Relaxed structures from a DFT study of these cases:
- bis(ethylcyclopentadienyl)ruthenium adsorbed on a full inhibitor layer of aniline (bound by aniline + OH* → C6H6N* + H2O; 4.3 per nm²) on amorphous InGaZnO4 with 6.9 OH per nm²
- the reaction O-H* + Ru(EtCp)2 → O-Ru(EtCp)* + EtCpH (Ru(EtCp)2 = bis(ethylcyclopentadienyl)ruthenium) at a full inhibitor layer of aniline (bound by aniline + OH* → C6H6N* + H2O; 4.3 per nm²) on amorphous InGaZnO4 with 6.9 OH per nm²
- the reaction [C6H5N]H* + Ru(EtCp)2 → [C6H5N]Ru(EtCp)* + EtCpH (Ru(EtCp)2 = bis(ethylcyclopentadienyl)ruthenium) at a full inhibitor layer of aniline (bound by aniline + OH* → C6H6N* + H2O; 4.3 per nm²) on amorphous InGaZnO4 with 6.9 OH per nm²
- bis(ethylcyclopentadienyl)ruthenium adsorbed on a full inhibitor layer of aniline (bound by aniline + OH* → C6H6N* + H2O; 4.3 per nm²), less one molecule per cell, on amorphous InGaZnO4 with 6.9 OH per nm²
- the reaction O-H* + Ru(EtCp)2 → O-Ru(EtCp)* + EtCpH (Ru(EtCp)2 = bis(ethylcyclopentadienyl)ruthenium) at a full inhibitor layer of aniline (bound by aniline + OH* → C6H6N* + H2O; 4.3 per nm²), less one molecule per cell, on amorphous InGaZnO4 with 6.9 OH per nm²
- the reaction [C6H5N]H* + Ru(EtCp)2 → [C6H5N]Ru(EtCp)* + EtCpH (Ru(EtCp)2 = bis(ethylcyclopentadienyl)ruthenium) at a full inhibitor layer of aniline (bound by aniline + OH* → C6H6N* + H2O; 4.3 per nm²), less one molecule per cell, on amorphous InGaZnO4 with 6.9 OH per nm²

They can include metastable forms and reference structures, such as a clean host or a free molecule. Learned potentials proposed many of the starting structures, and made any amorphous part.

A slab (C38Ga12H52In12N4O51RuZn12), relaxed in r2SCAN+rVV10 with the first 49 atoms held:
182
Lattice="10.829 0 0 0.3179 10.7511 0 0 0 32.5" pbc="T T F"
H 6.159 1.301 6.038
H 9.985 6.903 6
O 6.706 1.677 6.732
H 1.831 8.44 6.737
O 10.09 6.826 6.95
O 8.868 9.608 7.05
H 6.772 5.285 7.134
O 2.513 8.651 7.381
H 3.297 10.146 7.561
Zn 3.717 7.121 7.902
Zn 6.086 3.032 8.03
O 6.423 4.947 7.963
O 2.601 5.678 8.016
In 7.698 0.346 8.124
Zn 0.766 6.134 8.088
Ga 9.493 8.29 8.071
O 3.888 10.652 8.162
O 5.386 7.717 8.442
O 4.489 2.702 9.114
O 0.259 7.92 9.051
O 1.716 3.176 9.243
Zn 1.709 9.127 9.236
Ga 4.83 9.322 9.173
O 7.258 2.042 9.269
In 2.622 1.39 9.402
H 9.552 5.044 9.396
O 10.501 5.272 9.447
O 6.345 10.305 9.376
O 8.415 7.617 9.45
In 3.377 4.463 9.578
In 6.727 6.307 9.645
O 9.246 10.389 9.787
O 0.994 0.127 9.881
O 3.435 8.629 10.243
In 5.629 1.426 10.6
O 8.09 4.944 10.619
O 4.987 5.459 10.582
Ga 10.218 0.599 10.681
O 9.913 2.411 10.734
Zn 8.079 2.971 10.749
In 10.23 7.105 10.838
In 7.68 9.351 10.783
In 0.573 3.853 10.89
O 3.678 0.929 11.12
O 2.184 5.177 11.183
Zn 4.381 7.154 11.381
O 6.287 7.765 11.385
O 6.467 2.804 11.964
Zn 2.419 8.977 11.968
O 0.555 8.513 11.89
O 6.585 0.067 11.972
O 1.534 2.328 12.138
Zn 5.685 4.572 12.247
O 10.398 5.548 12.204
Ga 8.674 5 12.437
O 9.972 0.347 12.53
O 8.743 8.32 12.48
Ga 2.915 1.216 12.854
O 3.343 7.331 12.949
Ga 7.083 7.559 13.081
Ga 10.256 9.339 13.108
O 8.922 3.334 13.202
O 7.162 5.73 13.208
In 2.27 5.446 13.276
O 3.047 10.132 13.297
In 10.766 2.192 13.503
O 4.188 4.463 13.479
In 6.65 1.262 13.587
O 4.51 1.548 13.849
Zn 4.131 8.666 14.177
O 6.063 8.456 14.319
O 0.973 4.079 14.461
O 1.603 1.367 14.567
Ga 4.736 3.177 14.65
O 1.201 6.632 14.797
O 10.792 9.565 14.844
O 7.561 0.018 15.034
O 6.629 2.96 14.97
Ga 8.423 3.426 15.008
Zn 1.834 10.277 14.968
H 4.665 5.578 15.222
H 1.755 7.284 15.271
O 9.7 2.146 15.449
O 9.084 5.057 15.544
O 2.831 8.794 15.701
Ga 7.084 9.247 15.685
Ga 0.211 5.307 15.751
Zn 9.286 0.333 15.893
O 8.442 8.016 15.896
In 1.589 2.692 16.184
N 3.781 3.252 16.291
C 4.37 5.625 16.265
H 4.834 7.681 16.381
Zn 10.353 8.478 16.477
H 3.207 8.981 16.568
H 6.34 1.244 16.676
Ga 8.549 6.383 16.752
H 4.102 2.494 16.899
C 4.452 6.836 16.926
C 3.936 4.501 16.953
O 1.827 0.9 17.231
O 0.825 4.329 17.202
O 10.386 6.635 17.167
N 6.026 9.463 17.223
H 0.633 10.538 17.332
N 10.492 10.208 17.449
C 5.865 1.094 17.638
H 6.616 5.153 17.63
H 5.908 8.6 17.738
N 7.168 5.956 17.898
C 5.788 10.554 18.023
H 2.036 0.953 18.17
H 6.124 3.124 18.204
C 3.613 4.606 18.301
C 4.093 6.954 18.253
H 10.626 2.355 18.351
H 8.523 3.993 18.439
C 5.755 2.155 18.521
H 8.1 10.656 18.496
H 1.708 7.661 18.691
H 3.294 3.724 18.833
H 4.146 7.905 18.765
C 10.191 10.39 18.817
Ru 10.942 5.355 18.93
C 3.694 5.819 18.944
C 9.377 3.981 19.103
H 7.844 8.282 19.058
C 6.968 6.317 19.219
C 8.886 10.618 19.236
C 10.266 2.784 19.287
C 5.188 10.409 19.29
H 9.955 7.726 19.387
H 1.401 10.195 19.471
H 4.892 9.425 19.63
H 2.365 2.463 19.703
C 1.303 7.544 19.688
C 7.359 7.565 19.714
C 5.185 1.999 19.78
H 6.061 4.454 19.751
C 0.38 10.383 19.776
H 9.78 1.989 19.859
H 3.454 5.881 19.991
C 10.74 7.265 19.979
C 4.722 0.739 20.142
C 0.51 3.475 20.107
C 6.344 5.431 20.111
C 9.468 4.802 20.28
H 5.103 2.834 20.462
C 8.28 0.119 20.572
C 1.741 2.757 20.552
H 8.741 5.49 20.669
H 7.26 0.348 20.854
C 10.725 4.482 20.877
C 1.987 7.647 20.874
H 1.386 1.802 20.961
H 3.056 7.782 20.994
C 7.129 7.904 21.042
H 4.266 0.583 21.115
C 10.914 10.59 21.114
H 2.891 4.458 21.282
C 6.099 5.778 21.426
C 10.64 7.329 21.438
H 7.463 8.87 21.396
C 9.292 0.1 21.524
C 2.563 3.471 21.615
H 0.321 4.967 21.741
H 0.886 10.55 21.841
H 3.446 2.89 21.884
C 6.49 7.025 21.909
H 9.726 7.188 22
C 1.052 7.519 21.971
H 5.612 5.064 22.083
H 1.977 3.611 22.525
H 9.07 0.284 22.568
H 6.312 7.302 22.941
H 2.954 9.067 23.258
C 1.441 7.513 23.415
H 2.143 6.688 23.594
H 1.388 9.642 23.835
C 2.096 8.813 23.884
H 0.558 7.303 24.026
H 2.446 8.731 24.915

A slab (C31Ga12H42In12N4O51RuZn12), relaxed in r2SCAN+rVV10 with the first 49 atoms held:
165
Lattice="10.829 0 0 0.3179 10.7511 0 0 0 32.5" pbc="T T F"
H 6.159 1.301 6.038
H 9.985 6.903 6
O 6.706 1.677 6.732
H 1.831 8.44 6.737
O 10.09 6.826 6.95
O 8.868 9.608 7.05
H 6.772 5.285 7.134
O 2.513 8.651 7.381
H 3.297 10.146 7.561
Zn 3.717 7.121 7.902
Zn 6.086 3.032 8.03
O 6.423 4.947 7.963
O 2.601 5.678 8.016
In 7.698 0.346 8.124
Zn 0.766 6.134 8.088
Ga 9.493 8.29 8.071
O 3.888 10.652 8.162
O 5.386 7.717 8.442
O 4.489 2.702 9.114
O 0.259 7.92 9.051
O 1.716 3.176 9.243
Zn 1.709 9.127 9.236
Ga 4.83 9.322 9.173
O 7.258 2.042 9.269
In 2.622 1.39 9.402
H 9.552 5.044 9.396
O 10.501 5.272 9.447
O 6.345 10.305 9.376
O 8.415 7.617 9.45
In 3.377 4.463 9.578
In 6.727 6.307 9.645
O 9.246 10.389 9.787
O 0.994 0.127 9.881
O 3.435 8.629 10.243
In 5.629 1.426 10.6
O 8.09 4.944 10.619
O 4.987 5.459 10.582
Ga 10.218 0.599 10.681
O 9.913 2.411 10.734
Zn 8.079 2.971 10.749
In 10.23 7.105 10.838
In 7.68 9.351 10.783
In 0.573 3.853 10.89
O 3.678 0.929 11.12
O 2.184 5.177 11.183
Zn 4.381 7.154 11.381
O 6.287 7.765 11.385
O 6.467 2.804 11.964
Zn 2.419 8.977 11.968
O 0.564 8.512 11.875
O 6.574 0.071 11.984
O 1.538 2.335 12.115
O 10.399 5.539 12.203
Zn 5.665 4.572 12.299
Ga 8.682 4.976 12.441
O 9.95 0.339 12.514
O 8.766 8.315 12.457
Ga 2.905 1.213 12.861
O 3.298 7.317 12.904
Ga 7.119 7.537 13.066
Ga 10.281 9.338 13.094
O 8.898 3.283 13.174
O 7.178 5.712 13.21
In 2.278 5.427 13.274
O 3.081 10.121 13.299
In 10.743 2.161 13.447
In 6.56 1.275 13.602
O 4.259 4.618 13.685
O 4.454 1.672 13.905
Zn 4.136 8.607 14.113
O 6.035 8.446 14.216
O 0.966 4.068 14.434
O 1.588 1.31 14.48
Ga 4.743 3.268 14.801
O 1.303 6.604 14.823
O 10.841 9.596 14.818
O 6.625 2.952 15.039
Ga 8.433 3.368 14.988
O 7.442 0.026 15.077
Zn 1.924 10.235 15.068
H 1.856 7.243 15.306
O 9.709 2.086 15.43
O 9.124 4.993 15.434
Ga 6.983 9.199 15.62
O 8.366 7.992 15.679
Ga 0.233 5.317 15.769
O 3.035 8.759 15.751
Zn 9.176 0.313 15.91
H 3.826 5.754 16.036
In 1.534 2.589 16.078
Zn 10.311 8.438 16.305
H 3.653 9.067 16.432
N 3.798 3.117 16.487
Ga 8.531 6.365 16.539
H 6.227 1.03 16.779
H 4.103 2.252 16.939
O 10.328 6.663 16.969
O 1.673 0.707 17.055
O 0.863 4.201 17.114
C 3.59 5.47 17.057
N 5.792 9.246 17.089
H 6.576 5.041 17.349
H 0.474 10.447 17.271
C 3.635 4.136 17.442
N 10.34 10.107 17.42
H 5.643 8.322 17.486
N 7.13 5.838 17.634
H 2.96 7.432 17.626
C 5.881 0.786 17.778
H 2.088 0.61 17.918
C 3.126 6.418 17.971
C 5.777 10.226 18.066
H 6.336 2.727 18.531
C 5.949 1.744 18.779
C 3.304 3.772 18.779
H 9.031 4.435 18.767
C 10.208 10.027 18.827
H 8.204 7.946 18.872
H 8.111 0.462 18.981
C 6.991 6.159 18.972
H 1.122 8.786 19.009
H 3.478 2.748 19.09
Ru 1.058 4.386 19.144
H 10.258 2.046 19.184
C 2.857 6.094 19.297
H 5.719 4.493 19.435
C 5.337 9.953 19.375
C 9.771 4.216 19.523
C 7.62 7.29 19.513
C 9.184 10.662 19.527
H 5.008 8.947 19.622
C 0.347 9.317 19.555
C 10.438 2.967 19.72
C 3.066 4.772 19.765
C 6.231 5.358 19.837
H 2.593 6.874 20.001
C 5.553 1.455 20.082
C 5.068 0.179 20.358
C 10.324 5.162 20.432
H 10.063 6.21 20.479
H 1.368 1.174 20.743
C 0.576 3.137 20.783
H 3.219 4.567 20.817
H 5.62 2.209 20.858
C 7.504 7.585 20.864
C 0.31 9.281 20.941
C 9.155 10.63 20.918
C 0.476 4.496 21.227
C 6.122 5.659 21.184
H 7.999 8.466 21.247
H 8.038 0.398 21.436
C 1.444 2.069 21.368
H 2.493 2.381 21.35
H 5.062 10.678 21.363
H 1.072 8.731 21.484
C 10.13 9.946 21.633
C 6.763 6.774 21.716
H 5.535 5.011 21.827
H 1.073 4.954 22.003
H 10.098 9.917 22.715
C 1.041 1.742 22.807
H 6.687 7.007 22.771
H 10.814 1.477 22.859
H 1.621 0.901 23.19
H 1.207 2.6 23.462

A slab (C24Ga12H34In12N4O51Zn12), relaxed in r2SCAN+rVV10 with the first 49 atoms held:
149
Lattice="10.829 0 0 0.3179 10.7511 0 0 0 30" pbc="T T F"
H 6.159 1.301 6.038
H 9.985 6.903 6
O 6.706 1.677 6.732
H 1.831 8.44 6.737
O 10.09 6.826 6.95
O 8.868 9.608 7.05
H 6.772 5.285 7.134
O 2.513 8.651 7.381
H 3.297 10.146 7.561
Zn 3.717 7.121 7.902
Zn 6.086 3.032 8.03
O 6.423 4.947 7.963
O 2.601 5.678 8.016
In 7.698 0.346 8.124
Zn 0.766 6.134 8.088
Ga 9.493 8.29 8.071
O 3.888 10.652 8.162
O 5.386 7.717 8.442
O 4.489 2.702 9.114
O 0.259 7.92 9.051
O 1.716 3.176 9.243
Zn 1.709 9.127 9.236
Ga 4.83 9.322 9.173
O 7.258 2.042 9.269
In 2.622 1.39 9.402
H 9.552 5.044 9.396
O 10.501 5.272 9.447
O 6.345 10.305 9.376
O 8.415 7.617 9.45
In 3.377 4.463 9.578
In 6.727 6.307 9.645
O 9.246 10.389 9.787
O 0.994 0.127 9.881
O 3.435 8.629 10.243
In 5.629 1.426 10.6
O 8.09 4.944 10.619
O 4.987 5.459 10.582
Ga 10.218 0.599 10.681
O 9.913 2.411 10.734
Zn 8.079 2.971 10.749
In 10.23 7.105 10.838
In 7.68 9.351 10.783
In 0.573 3.853 10.89
O 3.678 0.929 11.12
O 2.184 5.177 11.183
Zn 4.381 7.154 11.381
O 6.287 7.765 11.385
O 6.467 2.804 11.964
Zn 2.419 8.977 11.968
O 0.562 8.52 11.86
O 6.592 0.08 11.995
O 1.535 2.356 12.185
O 10.407 5.539 12.208
Zn 5.677 4.573 12.299
Ga 8.686 4.979 12.448
O 8.757 8.307 12.445
O 9.959 0.347 12.512
Ga 2.917 1.234 12.864
O 3.306 7.334 12.909
Ga 7.105 7.544 13.075
Ga 10.25 9.338 13.059
O 8.913 3.293 13.184
O 7.173 5.72 13.204
In 2.303 5.425 13.272
O 3.066 10.144 13.278
In 10.741 2.143 13.51
In 6.56 1.287 13.617
O 4.266 4.629 13.677
O 4.449 1.686 13.899
Zn 4.124 8.625 14.135
O 6.019 8.485 14.197
O 1.026 4.07 14.526
O 1.581 1.291 14.589
Ga 4.739 3.28 14.804
O 1.309 6.625 14.771
O 10.789 9.593 14.774
Zn 1.828 10.176 14.904
O 6.618 2.987 15.005
Ga 8.421 3.414 15.002
O 7.356 0.085 15.184
H 1.84 7.272 15.267
O 9.665 2.099 15.435
O 9.124 5.061 15.364
Ga 6.922 9.229 15.646
Ga 0.196 5.381 15.704
O 8.308 8.021 15.672
O 2.943 8.799 15.72
Zn 9.088 0.378 16.012
H 3.836 5.787 16.038
In 1.549 2.622 16.154
Zn 10.307 8.501 16.288
H 3.509 9.126 16.436
N 3.789 3.136 16.472
Ga 8.535 6.423 16.541
H 4.072 2.264 16.925
O 10.344 6.725 16.897
N 5.67 9.102 17.045
O 0.733 4.268 17.144
C 3.662 5.51 17.076
H 6.07 0.909 17.334
H 5.479 8.127 17.257
N 10.3 10.128 17.449
O 1.532 1.078 17.512
C 3.702 4.168 17.454
H 6.534 5.354 17.48
H 0.391 10.593 17.456
H 7.026 3.054 17.674
H 3.207 7.503 17.692
N 7.41 5.714 17.85
H 0.234 4.302 17.971
C 3.317 6.476 18.012
C 5.593 0.478 18.213
C 5.513 9.884 18.182
C 7.846 3.337 18.331
H 7.959 9.175 18.325
H 1.332 1.385 18.402
C 8.126 4.698 18.51
H 8.346 1.314 18.847
C 3.469 3.825 18.788
C 9.973 9.775 18.775
C 8.601 2.361 18.971
H 3.482 2.78 19.074
C 8.715 9.259 19.097
C 9.196 5.052 19.348
C 3.066 6.134 19.335
H 4.668 8.288 19.346
C 4.943 9.336 19.342
C 5.436 1.225 19.374
H 5.784 2.249 19.396
H 9.418 6.103 19.5
H 1.105 10.22 19.541
C 3.167 4.804 19.721
C 9.669 2.717 19.786
C 10.939 9.858 19.787
C 9.956 4.07 19.972
H 2.781 6.897 20.05
H 10.245 1.95 20.29
C 8.429 8.838 20.387
C 4.855 0.68 20.512
C 4.77 10.101 20.484
H 10.772 4.368 20.621
H 7.445 8.439 20.604
H 2.982 4.517 20.75
C 10.645 9.437 21.076
H 4.744 1.275 21.41
C 9.39 8.927 21.389
H 4.335 9.643 21.366
H 0.581 9.504 21.842
H 9.165 8.598 22.395

A slab (C38Ga12H52In12N4O51RuZn12), relaxed in r2SCAN+rVV10 with the first 49 atoms held:
182
Lattice="10.829 0 0 0.3179 10.7511 0 0 0 32.5" pbc="T T F"
H 6.159 1.301 6.038
H 9.985 6.903 6
O 6.706 1.677 6.732
H 1.831 8.44 6.737
O 10.09 6.826 6.95
O 8.868 9.608 7.05
H 6.772 5.285 7.134
O 2.513 8.651 7.381
H 3.297 10.146 7.561
Zn 3.717 7.121 7.902
Zn 6.086 3.032 8.03
O 6.423 4.947 7.963
O 2.601 5.678 8.016
In 7.698 0.346 8.124
Zn 0.766 6.134 8.088
Ga 9.493 8.29 8.071
O 3.888 10.652 8.162
O 5.386 7.717 8.442
O 4.489 2.702 9.114
O 0.259 7.92 9.051
O 1.716 3.176 9.243
Zn 1.709 9.127 9.236
Ga 4.83 9.322 9.173
O 7.258 2.042 9.269
In 2.622 1.39 9.402
H 9.552 5.044 9.396
O 10.501 5.272 9.447
O 6.345 10.305 9.376
O 8.415 7.617 9.45
In 3.377 4.463 9.578
In 6.727 6.307 9.645
O 9.246 10.389 9.787
O 0.994 0.127 9.881
O 3.435 8.629 10.243
In 5.629 1.426 10.6
O 8.09 4.944 10.619
O 4.987 5.459 10.582
Ga 10.218 0.599 10.681
O 9.913 2.411 10.734
Zn 8.079 2.971 10.749
In 10.23 7.105 10.838
In 7.68 9.351 10.783
In 0.573 3.853 10.89
O 3.678 0.929 11.12
O 2.184 5.177 11.183
Zn 4.381 7.154 11.381
O 6.287 7.765 11.385
O 6.467 2.804 11.964
Zn 2.419 8.977 11.968
O 0.556 8.528 11.87
O 6.567 0.058 12.011
O 1.517 2.34 12.116
O 10.404 5.547 12.194
Zn 5.677 4.56 12.275
Ga 8.682 4.998 12.42
O 9.938 0.332 12.519
O 8.751 8.3 12.476
Ga 2.891 1.218 12.851
O 3.321 7.333 12.91
Ga 7.096 7.514 13.052
Ga 10.263 9.326 13.101
O 7.178 5.7 13.207
O 8.925 3.386 13.252
In 2.291 5.436 13.255
O 3.103 10.124 13.282
In 10.702 2.181 13.455
O 4.27 4.632 13.648
In 6.524 1.181 13.685
O 4.428 1.685 13.917
Zn 4.176 8.627 14.118
O 6.081 8.332 14.311
O 1.536 1.285 14.438
O 0.989 4.068 14.44
O 1.162 6.635 14.635
Ga 4.793 3.301 14.767
O 10.727 9.539 14.857
O 6.638 2.896 15.019
Zn 1.828 10.218 14.997
Ga 8.419 3.445 15.063
H 1.658 7.313 15.123
O 7.661 10.623 15.216
O 9.635 2.074 15.392
O 2.916 8.75 15.638
Ga 0.179 5.371 15.69
O 9.057 4.999 15.803
Ga 6.944 9.017 15.818
Zn 9.133 0.308 15.868
H 3.747 5.88 15.869
In 1.709 2.584 16.006
N 3.854 3.238 16.449
O 8.243 7.868 16.433
H 3.467 9.069 16.366
Zn 10.212 8.498 16.5
C 3.488 5.63 16.895
O 1.776 0.74 17.017
H 4.21 2.43 16.964
O 0.875 4.179 16.978
O 10.589 6.709 17.001
N 5.471 9.034 17.021
H 6.161 0.708 17.205
H 0.535 10.526 17.235
Ga 8.782 6.249 17.289
H 2.664 7.547 17.313
H 5.14 8.102 17.251
C 3.627 4.321 17.354
N 10.382 10.276 17.429
C 2.897 6.578 17.724
H 2.308 0.611 17.812
H 0.652 4.261 17.917
C 5.458 0.462 17.998
H 9.379 3.471 18.011
C 5.15 9.954 17.982
H 8.003 0.876 18.453
H 7.823 8.931 18.51
C 3.304 4.029 18.677
H 5.36 5.943 18.707
C 10.191 10.644 18.777
H 0.307 2.045 18.915
C 5.236 1.345 19.037
H 5.777 2.282 19.045
H 3.378 3.009 19.027
C 9.838 3.737 18.959
C 2.54 6.275 19.028
H 3.665 8.74 18.962
C 4.184 9.692 18.974
N 8.46 5.755 19.082
C 8.75 0.602 19.19
H 1.221 9.785 19.416
C 10.828 2.913 19.483
C 2.801 5.007 19.518
H 6.96 4.016 19.613
C 9.416 4.914 19.613
C 7.956 8.755 19.563
C 5.701 5.79 19.72
H 2.053 7.016 19.653
H 9.981 7.798 19.678
C 0.339 10.333 19.734
C 3.941 10.606 19.992
C 4.329 1.051 20.056
C 9.119 8.198 20.19
C 6.201 4.469 20.253
H 5.385 3.745 20.414
C 8.571 0.948 20.521
H 2.564 4.756 20.542
Ru 7.365 6.93 20.549
H 6.092 9.559 20.474
C 7.053 9.093 20.605
C 0.563 3.157 20.724
H 7.677 1.489 20.813
C 5.287 6.586 20.817
H 4.617 7.432 20.79
H 3.211 10.366 20.757
H 4.165 1.75 20.868
C 10.02 5.134 20.88
H 1.309 2.485 21.132
C 11 10.7 21.059
C 0.127 4.275 21.425
C 9.534 0.623 21.465
H 9.685 5.973 21.463
C 6.763 4.971 21.565
C 8.924 8.182 21.588
H 0.935 10.449 21.788
C 7.632 8.727 21.858
H 8.326 3.594 21.979
C 5.977 6.081 21.966
H 9.637 7.861 22.332
H 0.529 4.496 22.41
H 9.406 0.915 22.501
C 7.495 4.069 22.507
H 5.471 10.338 22.644
H 6.813 3.25 22.789
H 4.982 8.656 22.825
H 5.924 6.495 22.962
C 7.089 9.018 23.221
C 5.625 9.435 23.239
H 8.642 5.603 23.507
H 7.696 9.828 23.645
C 8.01 4.751 23.767
H 7.255 8.154 23.873
H 5.293 9.642 24.257
H 8.601 4.063 24.373
H 7.191 5.119 24.39

A slab (C31Ga12H42In12N4O51RuZn12), relaxed in r2SCAN+rVV10 with the first 49 atoms held:
165
Lattice="10.829 0 0 0.3179 10.7511 0 0 0 32.5" pbc="T T F"
H 6.159 1.301 6.038
H 9.985 6.903 6
O 6.706 1.677 6.732
H 1.831 8.44 6.737
O 10.09 6.826 6.95
O 8.868 9.608 7.05
H 6.772 5.285 7.134
O 2.513 8.651 7.381
H 3.297 10.146 7.561
Zn 3.717 7.121 7.902
Zn 6.086 3.032 8.03
O 6.423 4.947 7.963
O 2.601 5.678 8.016
In 7.698 0.346 8.124
Zn 0.766 6.134 8.088
Ga 9.493 8.29 8.071
O 3.888 10.652 8.162
O 5.386 7.717 8.442
O 4.489 2.702 9.114
O 0.259 7.92 9.051
O 1.716 3.176 9.243
Zn 1.709 9.127 9.236
Ga 4.83 9.322 9.173
O 7.258 2.042 9.269
In 2.622 1.39 9.402
H 9.552 5.044 9.396
O 10.501 5.272 9.447
O 6.345 10.305 9.376
O 8.415 7.617 9.45
In 3.377 4.463 9.578
In 6.727 6.307 9.645
O 9.246 10.389 9.787
O 0.994 0.127 9.881
O 3.435 8.629 10.243
In 5.629 1.426 10.6
O 8.09 4.944 10.619
O 4.987 5.459 10.582
Ga 10.218 0.599 10.681
O 9.913 2.411 10.734
Zn 8.079 2.971 10.749
In 10.23 7.105 10.838
In 7.68 9.351 10.783
In 0.573 3.853 10.89
O 3.678 0.929 11.12
O 2.184 5.177 11.183
Zn 4.381 7.154 11.381
O 6.287 7.765 11.385
O 6.467 2.804 11.964
Zn 2.419 8.977 11.968
O 0.563 8.512 11.876
O 6.573 0.069 11.995
O 1.533 2.36 12.136
O 10.409 5.54 12.207
Zn 5.672 4.567 12.292
Ga 8.686 4.986 12.436
O 9.946 0.326 12.511
O 8.761 8.301 12.457
Ga 2.904 1.224 12.862
O 3.307 7.328 12.906
Ga 7.108 7.528 13.06
Ga 10.265 9.324 13.095
O 8.909 3.305 13.172
O 7.176 5.708 13.2
In 2.304 5.431 13.27
O 3.106 10.123 13.284
In 10.718 2.146 13.448
In 6.538 1.254 13.629
O 4.273 4.64 13.682
O 4.435 1.703 13.917
Zn 4.157 8.61 14.122
O 6.059 8.433 14.234
O 1.552 1.28 14.46
O 1.021 4.053 14.509
Ga 4.771 3.303 14.81
O 1.297 6.584 14.795
O 10.797 9.557 14.822
O 6.63 2.944 15.011
Ga 8.42 3.399 14.987
Zn 1.88 10.193 14.979
O 7.421 0.019 15.135
H 1.811 7.262 15.27
O 9.683 2.1 15.405
O 9.109 5.032 15.428
Ga 0.184 5.328 15.719
O 2.962 8.732 15.703
Ga 6.963 9.187 15.679
Zn 9.174 0.334 15.923
O 8.343 8.004 15.881
In 1.627 2.576 16.05
H 3.906 5.856 16.089
Zn 10.288 8.468 16.407
H 3.545 9.098 16.386
N 3.803 3.186 16.481
Ga 8.526 6.338 16.674
O 1.857 0.741 17.018
H 4.126 2.337 16.952
O 10.379 6.646 16.97
N 5.611 9.228 16.993
O 0.58 4.049 17.136
C 3.586 5.558 17.084
H 0.61 10.508 17.072
H 6.472 0.86 17.185
H 5.378 8.292 17.314
C 3.591 4.213 17.446
N 10.502 10.21 17.387
H 3.054 7.536 17.653
N 7.154 5.826 17.812
H 2.134 0.642 17.937
H 0.956 4.435 17.937
C 5.773 0.641 17.988
C 3.124 6.51 17.986
C 5.388 10.174 17.974
H 9.272 4.03 18.205
H 8.075 9.413 18.621
C 3.182 3.854 18.736
C 7.326 4.845 18.761
H 1.491 9.02 18.818
C 10.621 10.321 18.798
C 5.627 1.53 19.041
H 6.216 2.438 19.045
H 3.175 2.808 19.016
C 8.499 4.055 18.969
H 3.874 9.032 18.998
C 4.442 9.956 18.992
H 8.638 0.883 19.105
H 9.91 7.484 19.244
C 2.705 6.155 19.262
C 0.825 9.62 19.432
C 8.078 8.776 19.489
C 9.438 0.326 19.581
C 2.753 4.817 19.639
H 5.335 5.224 19.566
Ru 7.202 6.851 19.586
C 6.326 4.842 19.806
C 9.043 7.769 19.823
H 2.33 6.907 19.946
C 3.964 0.117 20.028
C 4.74 1.269 20.082
C 8.696 3.417 20.167
H 9.622 2.878 20.324
C 7.105 8.791 20.539
H 2.431 4.513 20.629
H 6.228 9.416 20.556
C 0.96 9.636 20.812
H 3.555 10.663 20.806
H 4.644 1.967 20.905
C 9.56 0.324 20.966
C 6.561 4.147 21.011
C 8.641 7.185 21.081
C 7.738 3.465 21.204
H 1.754 9.066 21.284
C 7.456 7.836 21.538
H 8.843 0.878 21.558
H 9.139 6.365 21.58
C 10.888 10.355 21.591
H 5.798 4.166 21.783
H 4.819 7.032 21.856
H 7.933 2.965 22.145
H 4.918 8.709 22.391
C 5.191 7.684 22.651
H 10.968 10.348 22.671
C 6.702 7.533 22.794
H 6.946 6.513 23.105
H 4.681 7.429 23.581
H 7.059 8.191 23.597
